rock-salt lithium chloride, -1% isotropic strain within the (001) plane by CHGNet 0.3.0 (machine-learned potential) -> energy difference ΔE with respect to the unstrained lattice 0.556 meV per atom, ⟨σ∥⟩ (tension positive) -0.492 GPa
trigonal ordered Zr0.5Ti0.5SSe [No. 156], -2% isotropic strain within the (0001) plane by LAK -> calculated E_gap 0.00 eV
Ru4IrCu3Al6 [Amm2] by DFT-PBEsol -> calculated E_gap 0.00 eV
orthorhombic WCrB2 [No. 38], +1.2% isotropic strain within the (100) plane by DFT (LDA) -> density of states N(E) averaged over approximately EF ± 0.2 eV 0.605 states/eV per atom, average Fermi velocity 4.028 10⁵ m/s, energy difference ΔE with respect to the unstrained lattice 5.520 meV per atom, ⟨σ∥⟩ (tension positive) 7.916 GPa